DFT results

Ba2Sr2Bi2S in I4/mmm by PBEsol (remark: doubtful: the cell and its end members may not have kept one structure) => energy of mixing from Sr4Bi2S and Ba4Bi2S in the I4/mmm structure -80.16 meV/atom